Simulation summary

Q: What does PET-OMat-S (machine-learned potential) give for Ta3MoW4B4 (Amm2, #38)?
A: The isotropic aggregate VS is 3.259 km s⁻¹ and the elastic Debye temperature θD is 459.4 K.

Q: What does r²SCAN give for the (10-11) surface of Au4InGa2 (R-3m) (3.6 Å film)?
A: The workfunction is 4.5 eV.